## PdMnYSi2 (#119)
optB88-vdW results
density of states N(E) averaged over approximately EF ± 0.2 eV: 0.611 states/eV per atom

## Sr2PdO4 (Pbam)
MACE-MPA-0+D3(BJ) (machine-learned potential) results
bulk modulus B: 95 GPa

## Pd5MgSrP2 (#123), Se at the P position, 1 in 8
optPBE-vdW results
ΔE_sub: 0.4 eV

## Sn2PbS2Se(100) (#36), 11.3 Å film
OFR2 results
electron affinity χ: 3.5 eV

## SnPdF6 (#163), Bi at the Pd position, 16.7% Bi
r2SCAN results
remark: doubtful: the average over energy may be far from the value at the Fermi level itself, and can even change the other way
density of states N(E) averaged over approximately EF ± 0.4 eV: 0.481 states/eV per atom

## ordered Hf3.5Zr0.5N3 (#6), neutral N-site vacancy (site 5 of 6), 28-atom cell
HSE06 results
density of states N(E) averaged over approximately EF ± 0.4 eV: 0.276 states/eV per atom

## hexagonal GaYO3 (#185), Lu at the Y position (site 1 of 2), 1 in 6
DD-PBE0 results
theoretical largest Eg near the Fermi energy: 5.495 eV
theoretical energy gap between occupied and unoccupied states: 5.495 eV

## InNb3 (#223), Ti at the Nb position, 1 in 24
r²SCAN+SOC results
ΔE_sub: -0.3 eV

## ZnYMgCa(110) (#216), 5.2 Å film
MS1 results
density of states N(E) averaged over approximately EF ± 0.2 eV: 0.645 states/eV per atom

## In4P3As (Pmm2), Sn substituting for As, 1 in 4
TASK results
theoretical largest Eg near the Fermi energy: 0.942 eV
theoretical energy gap between occupied and unoccupied states: 0.000 eV

## ZrSeTe, two-dimensional crystal
rev-vdW-DF2 results
E_vac − EF: 5.1 eV

## AuBa2P(11-20) (#160), 9.1 Å film
PBEsol results
surface energy γ: 0.4 J m⁻²

## HfTa2MoC4 (I-4m2)
HSE06 results
bulk modulus B: 326 GPa

## Mo3Zn2O8 (#186), Mn at the Zn position (6-fold site), 1 in 4
HSE06 results
remark: doubtful: this method may have relaxed the cell to another structure than the given one
unit-cell parameter a: 5.721 Å
cell parameter along the c axis: 10.58 Å
doped-site bond distance d_avg, averaged over the 6 nearest neighbours: 2.214 Å
per-atom volume change ΔV/V0: 0.937 %

## KRb2TeH (#123), Bi at the Te position, 1 in 8
PBEsol results
ΔE_sub: 2.5 eV

## L12 AgPt3(311) (#221), 3.6 Å film
r2SCAN results
surface energy γ: 1.7 J m⁻²

## La3Ni4In2 (C2/m)
PET-OMat-S (machine-learned potential) results
elastic-constant Debye temperature TD: 192.4 K

## Nb3TiS8 (#164)
rev-vdW-DF2 results
formation energy from the elements: -1.3 eV/atom

## InAgAuY(110) (#216), 7.3 Å film
PBEsol results
E_vac − EF: 3.9 eV

## CaPd2Au4 (I4/mmm), (101) surface, 12.7 Å film
HSE12s results
theoretical band-gap energy: 0.0 eV

## silver astatide (AgAt) (#216), (110)-oriented surface, 11.7 Å film
WC results
remark: doubtful: the cells may differ in a second way, such as a distortion that only some of them made, so their differences needn't come from the stated change
ionization energy: 5.5 eV

## ordered Ba0.5Sr0.25Ca0.25S (#10), As at the S position (next to 3 Ba, 1 Ca and 2 Sr), 1 in 16
RS-DDH results
remark: doubtful: differences from other cells or methods may come from unequal k-meshes, smearings or other settings
largest single-site spin moment (m_max): 0.348 μB

## PaRu2In (I4/mmm), Sn substituting for In, under -0.8% of biaxial strain in the (001) plane, 12.5% Sn
LDA results
remark: doubtful: the average over energy may be far from the value at the Fermi level itself, and can even change the other way
density of states N(E) averaged over approximately EF ± 0.4 eV: 1.065 states/eV per atom

## Ga3AlBAs5 (Cm)
r2SCAN results
theoretical largest Eg near the Fermi energy: 0.903 eV
theoretical energy gap between occupied and unoccupied states: 0.903 eV

## Mo3Ta(001) (#129), 12.7 Å film
r2SCAN results
theoretical band-gap energy: 0.0 eV

## In4Ga3AlN8 (Cmm2)
HSE06 results
theoretical largest Eg near the Fermi energy: 1.739 eV
theoretical energy gap between occupied and unoccupied states: 1.739 eV

## Cs2HOCl, (010)-cut slab, about 9 Å thick (on the ordered crystal's own axes), with K for the outermost Cs
r2SCAN results
electron affinity χ: 1.1 eV

## BaCoO3 (R-3m), Mn substituting for Co (site 1 of 2), 1 in 6
r2SCAN results
density of states N(E) averaged over approximately EF ± 0.4 eV: 0.232 states/eV per atom
degree of spin polarisation around EF: -83.24 %
total spin magnetic moment of the cell: 8 μB
largest single-site spin moment (m_max): 2.542 μB

## BaSrTiRuO6 (F-43m)
MS-PBEl results
formation energy from the elements: -2.4 eV/atom

## HgK2Cl4(001) (#12), 13.8 Å film
SCAN+rVV10 results
theoretical lowest direct bandgap: 3.265 eV

## Mo10NbTi3Ta2 (#38)
PBEsol results
density of states N(E) averaged over approximately EF ± 0.4 eV: 0.827 states/eV per atom
Voigt–Reuss–Hill shear modulus: 80.51 GPa
Hill Young's modulus EH: 216.1 GPa
frequency of the highest optical mode at Γ in the computed cell: 294.6 1/cm
enthalpy of mixing ΔH_mix from the I4/mmm end members TaNb2Mo5 and TaTi2Mo5: -4.659 meV per atom
Poisson's ratio (Hill): 0.342

## In3AgRh2La3(10-10) (#189), 6.5 Å film
HSE06 results
remark: doubtful
density of states N(E) averaged over approximately EF ± 0.2 eV: 0.528 states/eV per atom